Sc2Ni2Si (space group Immm) by rev-vdW-DF2 => density of states within about 0.2 eV of the Fermi level 0.819 states/eV per atom
GaSF (space group R3m), at 6 GPa by HSE06+D3 => lattice constant a 3.563 Å, lattice constant c 13.95 Å, density 3.923 g/cm³, mean distance to the nearest neighbour 1.921 Å
CsKWO2F4 (space group Cm) by rev-vdW-DF2 => volume 17.6 Å³ per atom
IrCo2AlGa2 (space group I4mm) by SevenNet-l3i5 (machine-learned potential) => bulk modulus 209 GPa
YZr5Al4 (space group P4/mmm) by PET-OMat-S (machine-learned potential) => bulk modulus 86 GPa
Ru3CoNi2 (space group Pmmm) by AM05 => net magnetic moment 0.23 μB per atom
yttrium dialuminide (space group P6/mmm), (0001) in-plane biaxial strain of -2% by DFT (LDA) => density of states within about 0.2 eV of the Fermi level 0.402 states/eV per atom, mean Fermi velocity 5.915 10⁵ m/s, mean in-plane stress, positive in tension -3.639 GPa
YCuPdIn (space group F-43m) by BEEF-vdW => lowest optical phonon at the zone centre (negative if imaginary) 84.28 cm⁻¹
La2Sc4In3Ga3 (space group I4/mmm) by DFT-HSE06 => volume 23.3 Å³ per atom
CaCuGa2Si (space group Imm2) by DFT-HSE06 => computed band gap 0.00 eV
ordered Mg0.5Cd0.5Se (space group P-4m2), ε_biax = +1.5% in the (100) plane, all other strains zero by TASK => computed smallest direct gap 2.870 eV
La3Ti3Al2C2 (space group Fmmm) by DFT-r2SCAN => volume 21.0 Å³ per atom